{"compound": "α-cristobalite SiO2(101) with 4.9 single silanols per nm²", "system": "band of the torsion of CH3 bonded to N (mixed with the skeletal bend at Hf bonded to three N and O; rock of CH3 bonded to N; 2 modes per cell) at the reacting site after the step Zn-O-H* + Hf(NMe2)4 → Zn-O-Hf(NMe2)3* + HNMe2 (earlier: ZnMe2 binds at O-H and loses Me as CH4, then H2O replaces the grafted group's Me with OH, releasing CH4), 1.6 nm² cell", "method": "rev-vdW-DF2", "remark": "not checked against measurements; the product may have lower forms", "IR intensity per cell with the field normal to the surface [km/mol]": 5.3}
{"compound": "reaction Pt(MeCp)* + O* → Pt(cyclo[C(CH2)CHCHCHCH])* + OH* on Pt(111)", "method": "optB88-vdW//rev-vdW-DF2", "remark": "the same calculation in rev-vdW-DF2 missed its lab check; the barrier may be too low, as DFT didn't follow the whole path", "activation barrier with respect to the separately adsorbed reactants [eV]": 1.06}
{"compound": "Ge(110), with one H on each top Ge atom", "system": "etch step (*Ge)(*GeH)GeCl2 → the surface without it + GeCl2(g) (GeCl2 leaving; once the site has reacted with 1 HCl), 1.36 nm² cell", "method": "r²SCAN+rVV10", "change Δp in the outward component of the cell's electric dipole moment from the starting surface to the activated complex [e Å]": -0.32, "shift in the out-of-plane dipole per cell relative to the pre-step surface (positive toward vacuum, after reaction and loss of any volatile product) [e Å]": 0.31}
{"compound": "hexagonal gallium nitride", "system": "Mo(i) defect, charge +3, spin 3/2, about Cs symmetry, nucleus: Ga with 4 N at 1.81 to 2.07 Å and 1 Mo at 2.44 Å, 2.44 Å from the atom with the most spin, mean of 2 alike", "method": "PBEsol on HSE06 geometries", "remark": "the isotropic part lacks core polarization", "isotropic hf interaction constant a of ⁶⁹Ga [MHz]": -15.6, "b(⁶⁹Ga) (axial hf term, A∥ = a + 2b) [MHz]": 2.94}
{"compound": "monoclinic ZrO2(010) between TiN(001) electrodes with 5.5 more O per nm²", "system": "Zr atom (bonded to 8 O at 2.10 to 2.53 Å; bonded to the added O; 2.9 Å into the monoclinic ZrO2(010) from the electrode's outer plane) at interstitial O (2.5 Å into the monoclinic ZrO2(010) from the electrode's outer plane) in a stack", "method": "PBEsol ΔSCF on r²SCAN geometries", "remark": "atoms' shifts narrowly missed their lab check; one small model of the interface; includes a wider rearrangement of the stack; atoms move off their sites; a final state screened by an electron from the metal, up to 1 eV under the poorly screened one; the shift's zero is unsure by a few tenths of an eV", "Zr 3d binding energy shift referenced to the average in defect-free monoclinic ZrO2(010) at 3–5.5 Å from the metal [eV]": 0.19, "initial-state component of the Zr 3d CLS vs. the mean line in pristine m-ZrO2(010) at 3–5.5 Å from the metal [eV]": 0.38, "final-state (screening) component of the Zr 3d binding-energy shift with respect to the mean peak position 3–5.5 Å from the metal in monoclinic ZrO2(010) without the defect [eV]": -0.19}
{"compound": "abstraction Al(C2H5)3(g) + Br(g) → Al(CH3CH)(C2H5)2(g) + HBr(g)", "method": "ωB97M-V//ωB97X-D3(BJ)", "reaction enthalpy ΔHr (298 K) [kJ mol⁻¹]": 27.7, "ΔrG(100 °C, 1 bar) [kJ mol⁻¹]": 15.0, "ΔrG(200 °C, 1 bar) [kJ mol⁻¹]": 11.3, "ΔrG(300 °C, 1 bar) [kJ mol⁻¹]": 7.5, "ΔrG(400 °C, 1 bar) [kJ mol⁻¹]": 3.7}
{"compound": "one Re atom on free-standing monolayer 1T-TiS2 with one S vacancy in the upper face", "method": "r²SCAN+rVV10", "remark": "not checked against measurements", "permeation barrier across the sheet, referenced to the lowest-energy site [eV]": 1.66}
{"compound": "fluorinated wurtzite ZnO(10-10), with 11.9 F per nm²", "system": "surface Zn atom (bonded to 3 F and O, and to Cl of the adsorbate; 1.3 Å below the adsorbate-free surface's top heavy atom) beside reacted AlMe2Cl (split into C2H6Al (on F, O and Zn) and Cl (on Zn)), coverage 0.75 per nm²", "method": "r²SCAN ΔSCF on r²SCAN+rVV10 geometries", "remark": "its lab check passed, but had no case like this; the surface is metastable, as it has a lower form; its calibration, in a metal, may not carry over; other products may be lower", "Zn 2p3/2 BE (vs. E_vac of the adsorbate-free surface, one-point calibration to experiment) [eV]": 1028.48}